DFT results

Formula; Case; Theory; Remark; Result
amorphous In-Ga-O with In:Ga = 1:5; "Ga atom (neighbours O at 1.81, 1.82, 1.82 and 1.90 Å; nearest metal Ga at 2.67 Å; 2.28 Å from the defect) at interstitial H (charge +1; as a hydroxyl; nearest metals Ga at 2.3 Å, In at 2.6 Å, Ga at 2.7 Å, In at 2.9 Å and In at 2.9 Å)"; r²SCAN; "such values missed their lab check; a learned potential made the glass; the sign means little, as η is near 1"; "quadrupole coupling C_Q of ⁷¹Ga -20.4 MHz; field-gradient asymmetry η 0.96"
amorphous Ga-Zn-O with Ga:Zn = 5:1; "Ga atom (bonded to 5 O; 3.92 Å from the defect) at an O vacancy holding two H (charge +2; as one H on metal and a hydroxyl; the missing O was bonded to 3 Ga; nearest metals Ga at 1.9 Å, Ga at 2.0 Å, Ga at 2.1 Å, Zn at 3.0 Å and Ga at 3.1 Å)"; LAK on r2SCAN geometries; "such values missed their lab check; a learned potential made the glass"; quadrupole coupling C_Q of ⁷¹Ga -17.2 MHz